non-crystalline InGaZnO₄, O atom (neighbours Ga at 1.82 Å (which has 4 O), Zn at 1.92 Å (3 O), Zn at 2.11 Å (6 O), Zn at 2.14 Å (5 O); 5.15 Å from the defect) at an O vacancy holding one H (charge 0; as H on metal; the missing O was bonded to 3 In and 1 Ga; nearest metals Ga at 1.7 Å, In at 2.0 Å, In at 2.3 Å, In at 2.5 Å and Ga at 3.4 Å) | LAK on r²SCAN geometries (remark: a learned potential made the glass; this form is never the stable one in HSE06) | net s spin on the atom (in its PAW sphere): 0.005 electrons | net p spin on the atom (in its PAW sphere): 0.059 electrons